- a-SiO$_{2}$ (4.1 OH/nm²), P atom (in a molecule with no bond to the surface; bonded to 3 O and C) of intact adsorbed BuPO3H2, adsorption density 0.69 nm⁻²: r²SCAN+rVV10 (remark: one small patch, and a learned potential made the glass; the surface is metastable, as it has a lower form) shortest P–O bond 1.50 Å, longest P–O bond length 1.59 Å, bonded P–C distance 1.78 Å, height above the topmost non-hydrogen atom of the adsorbate-free surface 0.2 Å